DFT results

We ran DFT-PBEsol on a neutral Sn vacancy in PtSnTe in Pca21 (24-atom cell, from the pure elements) and found that its defect formation energy is 3.24 eV.